{"compound": "Rh2InSi2", "space_group": "I4/mmm", "method": "r2SCAN", "plasma frequency [eV]": 5.17, "r.m.s. Fermi speed [×10⁵ m/s]": 8.00, "resistivity–mean free path product (ρλ) [×10⁻¹⁶ Ω m²]": 15.7, "minimum plasma frequency [eV]": 3.94, "plasma frequency along the direction where it is highest [eV]": 5.68, "ρ × λ (best axis) [×10⁻¹⁶ Ω m²]": 13.6}
{"compound": "FeCo₄Zn", "space_group": "#65", "method": "r2SCAN", "plasma frequency [eV]": 6.39, "r.m.s. Fermi speed [×10⁵ m/s]": 5.02, "resistivity–mean free path product (ρλ) [×10⁻¹⁶ Ω m²]": 9.13, "minimum plasma frequency [eV]": 6.30, "plasma frequency along the direction where it is highest [eV]": 6.58, "ρ × λ (best axis) [×10⁻¹⁶ Ω m²]": 8.02}
{"compound": "PtAgZn₄", "space_group": "#12", "method": "r2SCAN", "plasma frequency [eV]": 7.08, "r.m.s. Fermi speed [×10⁵ m/s]": 10.5, "resistivity–mean free path product (ρλ) [×10⁻¹⁶ Ω m²]": 10.9, "minimum plasma frequency [eV]": 6.27, "plasma frequency along the direction where it is highest [eV]": 7.80, "ρ × λ (best axis) [×10⁻¹⁶ Ω m²]": 9.28}
{"compound": "ZrMoCr₄", "space_group": "#216", "method": "r2SCAN", "plasma frequency [eV]": 2.86, "r.m.s. Fermi speed [×10⁵ m/s]": 2.29, "resistivity–mean free path product (ρλ) [×10⁻¹⁶ Ω m²]": 14.7}
{"compound": "SrPd₂Ge", "space_group": "#62", "method": "r2SCAN", "plasma frequency [eV]": 3.41, "r.m.s. Fermi speed [×10⁵ m/s]": 4.71, "resistivity–mean free path product (ρλ) [×10⁻¹⁶ Ω m²]": 21.1, "minimum plasma frequency [eV]": 2.89, "plasma frequency along the direction where it is highest [eV]": 4.12, "ρ × λ (best axis) [×10⁻¹⁶ Ω m²]": 15.1}
{"compound": "YMgRhAu", "space_group": "#216", "method": "r2SCAN", "plasma frequency [eV]": 6.50, "r.m.s. Fermi speed [×10⁵ m/s]": 7.31, "resistivity–mean free path product (ρλ) [×10⁻¹⁶ Ω m²]": 9.06}
{"compound": "Ti₆ZnAl₅", "space_group": "#65", "method": "r2SCAN", "plasma frequency [eV]": 2.87, "r.m.s. Fermi speed [×10⁵ m/s]": 3.44, "resistivity–mean free path product (ρλ) [×10⁻¹⁶ Ω m²]": 22.4, "minimum plasma frequency [eV]": 2.51, "plasma frequency along the direction where it is highest [eV]": 3.05, "ρ × λ (best axis) [×10⁻¹⁶ Ω m²]": 20.0}
{"compound": "ZrIn", "space_group": "I41/amd", "method": "r2SCAN", "plasma frequency [eV]": 2.68, "r.m.s. Fermi speed [×10⁵ m/s]": 4.02, "resistivity–mean free path product (ρλ) [×10⁻¹⁶ Ω m²]": 29.8, "minimum plasma frequency [eV]": 2.42, "plasma frequency along the direction where it is highest [eV]": 3.13, "ρ × λ (best axis) [×10⁻¹⁶ Ω m²]": 22.4}
{"compound": "La3AuGa3", "space_group": "C2/m", "method": "r2SCAN", "plasma frequency [eV]": 1.86, "r.m.s. Fermi speed [×10⁵ m/s]": 2.47, "resistivity–mean free path product (ρλ) [×10⁻¹⁶ Ω m²]": 39.1, "minimum plasma frequency [eV]": 1.39, "plasma frequency along the direction where it is highest [eV]": 2.11, "ρ × λ (best axis) [×10⁻¹⁶ Ω m²]": 29.7}
{"compound": "TlCuSbSe₃", "space_group": "#11", "method": "r2SCAN+rVV10", "plasma frequency [eV]": 2.10, "r.m.s. Fermi speed [×10⁵ m/s]": 3.31, "resistivity–mean free path product (ρλ) [×10⁻¹⁶ Ω m²]": 38.8, "minimum plasma frequency [eV]": 1.22, "plasma frequency along the direction where it is highest [eV]": 2.65, "ρ × λ (best axis) [×10⁻¹⁶ Ω m²]": 25.8}
{"compound": "Mg₅NiAg₂", "space_group": "#55", "method": "r2SCAN", "plasma frequency [eV]": 6.25, "r.m.s. Fermi speed [×10⁵ m/s]": 8.55, "resistivity–mean free path product (ρλ) [×10⁻¹⁶ Ω m²]": 11.3, "minimum plasma frequency [eV]": 6.07, "plasma frequency along the direction where it is highest [eV]": 6.38, "ρ × λ (best axis) [×10⁻¹⁶ Ω m²]": 11.1}
{"compound": "RhPt₂Al₃", "space_group": "#123", "method": "r2SCAN", "plasma frequency [eV]": 6.10, "r.m.s. Fermi speed [×10⁵ m/s]": 7.90, "resistivity–mean free path product (ρλ) [×10⁻¹⁶ Ω m²]": 11.4, "minimum plasma frequency [eV]": 5.72, "plasma frequency along the direction where it is highest [eV]": 6.80, "ρ × λ (best axis) [×10⁻¹⁶ Ω m²]": 11.3}
{"compound": "PtTeCl", "space_group": "#131", "method": "r2SCAN+rVV10", "plasma frequency [eV]": 4.76, "r.m.s. Fermi speed [×10⁵ m/s]": 9.58, "resistivity–mean free path product (ρλ) [×10⁻¹⁶ Ω m²]": 22.2, "minimum plasma frequency [eV]": 1.53, "plasma frequency along the direction where it is highest [eV]": 7.96, "ρ × λ (best axis) [×10⁻¹⁶ Ω m²]": 8.55}
{"compound": "Hg₂CrTa₂Se₆", "space_group": "#12", "method": "r2SCAN+rVV10", "plasma frequency [eV]": 1.99, "r.m.s. Fermi speed [×10⁵ m/s]": 4.22, "resistivity–mean free path product (ρλ) [×10⁻¹⁶ Ω m²]": 54.6, "minimum plasma frequency [eV]": 0.64, "plasma frequency along the direction where it is highest [eV]": 2.41, "ρ × λ (best axis) [×10⁻¹⁶ Ω m²]": 37.9}
{"compound": "YMg₅Rh₆", "space_group": "#65", "method": "r2SCAN", "plasma frequency [eV]": 5.37, "r.m.s. Fermi speed [×10⁵ m/s]": 6.28, "resistivity–mean free path product (ρλ) [×10⁻¹⁶ Ω m²]": 11.0, "minimum plasma frequency [eV]": 5.18, "plasma frequency along the direction where it is highest [eV]": 5.60, "ρ × λ (best axis) [×10⁻¹⁶ Ω m²]": 10.4}
{"compound": "LaMg₂InSn", "space_group": "#63", "method": "r2SCAN", "plasma frequency [eV]": 3.12, "r.m.s. Fermi speed [×10⁵ m/s]": 5.55, "resistivity–mean free path product (ρλ) [×10⁻¹⁶ Ω m²]": 30.1, "minimum plasma frequency [eV]": 2.94, "plasma frequency along the direction where it is highest [eV]": 3.26, "ρ × λ (best axis) [×10⁻¹⁶ Ω m²]": 28.3}
{"compound": "Zr4Ir7Ga6", "space_group": "Im-3m", "method": "r2SCAN", "plasma frequency [eV]": 2.13, "r.m.s. Fermi speed [×10⁵ m/s]": 1.78, "resistivity–mean free path product (ρλ) [×10⁻¹⁶ Ω m²]": 21.4, "transport spin polarization [%]": 38}
{"compound": "SrZnIn", "space_group": "#187", "method": "r2SCAN", "plasma frequency [eV]": 4.61, "r.m.s. Fermi speed [×10⁵ m/s]": 7.15, "resistivity–mean free path product (ρλ) [×10⁻¹⁶ Ω m²]": 18.0, "minimum plasma frequency [eV]": 3.63, "plasma frequency along the direction where it is highest [eV]": 6.11, "ρ × λ (best axis) [×10⁻¹⁶ Ω m²]": 10.6}
{"compound": "PdRhIrS₄", "space_group": "#74", "method": "r2SCAN", "plasma frequency [eV]": 2.46, "r.m.s. Fermi speed [×10⁵ m/s]": 2.56, "resistivity–mean free path product (ρλ) [×10⁻¹⁶ Ω m²]": 22.5, "minimum plasma frequency [eV]": 2.31, "plasma frequency along the direction where it is highest [eV]": 2.64, "ρ × λ (best axis) [×10⁻¹⁶ Ω m²]": 20.1}
{"compound": "TaPd₅Pt₂", "space_group": "#55", "method": "r2SCAN", "plasma frequency [eV]": 3.60, "r.m.s. Fermi speed [×10⁵ m/s]": 3.31, "resistivity–mean free path product (ρλ) [×10⁻¹⁶ Ω m²]": 14.8, "minimum plasma frequency [eV]": 2.92, "plasma frequency along the direction where it is highest [eV]": 4.46, "ρ × λ (best axis) [×10⁻¹⁶ Ω m²]": 11.5}
{"compound": "CaRuIn₄", "space_group": "#63", "method": "r2SCAN", "plasma frequency [eV]": 4.08, "r.m.s. Fermi speed [×10⁵ m/s]": 4.81, "resistivity–mean free path product (ρλ) [×10⁻¹⁶ Ω m²]": 15.2, "minimum plasma frequency [eV]": 3.40, "plasma frequency along the direction where it is highest [eV]": 4.87, "ρ × λ (best axis) [×10⁻¹⁶ Ω m²]": 10.8}
{"compound": "MgRhAu", "space_group": "#8", "method": "r2SCAN", "plasma frequency [eV]": 4.69, "r.m.s. Fermi speed [×10⁵ m/s]": 5.00, "resistivity–mean free path product (ρλ) [×10⁻¹⁶ Ω m²]": 11.9, "minimum plasma frequency [eV]": 4.27, "plasma frequency along the direction where it is highest [eV]": 5.29, "ρ × λ (best axis) [×10⁻¹⁶ Ω m²]": 9.66}
{"compound": "Zr₂Ti₅Ni₂Zn", "space_group": "#127", "method": "r2SCAN", "plasma frequency [eV]": 2.64, "r.m.s. Fermi speed [×10⁵ m/s]": 2.13, "resistivity–mean free path product (ρλ) [×10⁻¹⁶ Ω m²]": 16.7, "minimum plasma frequency [eV]": 1.43, "plasma frequency along the direction where it is highest [eV]": 4.10, "ρ × λ (best axis) [×10⁻¹⁶ Ω m²]": 7.46}
{"compound": "ZrAu₃Al₂", "space_group": "#194", "method": "r2SCAN", "plasma frequency [eV]": 3.71, "r.m.s. Fermi speed [×10⁵ m/s]": 4.48, "resistivity–mean free path product (ρλ) [×10⁻¹⁶ Ω m²]": 18.0, "minimum plasma frequency [eV]": 2.93, "plasma frequency along the direction where it is highest [eV]": 4.04, "ρ × λ (best axis) [×10⁻¹⁶ Ω m²]": 15.5}
{"compound": "Y₃CuAl₃Ge₂", "space_group": "#189", "method": "r2SCAN", "plasma frequency [eV]": 3.49, "r.m.s. Fermi speed [×10⁵ m/s]": 4.96, "resistivity–mean free path product (ρλ) [×10⁻¹⁶ Ω m²]": 20.7, "minimum plasma frequency [eV]": 3.00, "plasma frequency along the direction where it is highest [eV]": 3.71, "ρ × λ (best axis) [×10⁻¹⁶ Ω m²]": 18.4}
{"compound": "LiYb₂Pt₂", "space_group": "#71", "method": "r2SCAN", "plasma frequency [eV]": 2.59, "r.m.s. Fermi speed [×10⁵ m/s]": 1.57, "resistivity–mean free path product (ρλ) [×10⁻¹⁶ Ω m²]": 15.9, "minimum plasma frequency [eV]": 2.20, "plasma frequency along the direction where it is highest [eV]": 3.09, "ρ × λ (best axis) [×10⁻¹⁶ Ω m²]": 12.0}
{"compound": "V₂WFe", "space_group": "#51", "method": "r2SCAN", "plasma frequency [eV]": 4.75, "r.m.s. Fermi speed [×10⁵ m/s]": 4.13, "resistivity–mean free path product (ρλ) [×10⁻¹⁶ Ω m²]": 10.2, "minimum plasma frequency [eV]": 4.41, "plasma frequency along the direction where it is highest [eV]": 4.93, "ρ × λ (best axis) [×10⁻¹⁶ Ω m²]": 9.31}
{"compound": "LaPtIn₂", "space_group": "#63", "method": "r2SCAN", "plasma frequency [eV]": 4.54, "r.m.s. Fermi speed [×10⁵ m/s]": 5.99, "resistivity–mean free path product (ρλ) [×10⁻¹⁶ Ω m²]": 14.9, "minimum plasma frequency [eV]": 2.76, "plasma frequency along the direction where it is highest [eV]": 5.73, "ρ × λ (best axis) [×10⁻¹⁶ Ω m²]": 9.56}
{"compound": "SrMgZn", "space_group": "#129", "method": "r2SCAN", "plasma frequency [eV]": 4.94, "r.m.s. Fermi speed [×10⁵ m/s]": 6.54, "resistivity–mean free path product (ρλ) [×10⁻¹⁶ Ω m²]": 13.8, "minimum plasma frequency [eV]": 2.69, "plasma frequency along the direction where it is highest [eV]": 5.74, "ρ × λ (best axis) [×10⁻¹⁶ Ω m²]": 10.2}
{"compound": "CrNi4Ru", "space_group": "C2/m", "method": "r2SCAN", "plasma frequency [eV]": 2.77, "r.m.s. Fermi speed [×10⁵ m/s]": 1.72, "resistivity–mean free path product (ρλ) [×10⁻¹⁶ Ω m²]": 12.6, "minimum plasma frequency [eV]": 2.55, "plasma frequency along the direction where it is highest [eV]": 3.14, "ρ × λ (best axis) [×10⁻¹⁶ Ω m²]": 10.7}
{"compound": "Ag₃SiF₈", "space_group": "#21", "method": "r2SCAN", "plasma frequency [eV]": 0.76, "r.m.s. Fermi speed [×10⁵ m/s]": 0.93, "resistivity–mean free path product (ρλ) [×10⁻¹⁶ Ω m²]": 92.9, "minimum plasma frequency [eV]": 0.19, "plasma frequency along the direction where it is highest [eV]": 1.08, "ρ × λ (best axis) [×10⁻¹⁶ Ω m²]": 60.2}
{"compound": "Y₂Ni₃RuSi₄", "space_group": "#115", "method": "r2SCAN", "plasma frequency [eV]": 3.88, "r.m.s. Fermi speed [×10⁵ m/s]": 5.25, "resistivity–mean free path product (ρλ) [×10⁻¹⁶ Ω m²]": 17.5, "minimum plasma frequency [eV]": 2.12, "plasma frequency along the direction where it is highest [eV]": 4.52, "ρ × λ (best axis) [×10⁻¹⁶ Ω m²]": 13.1}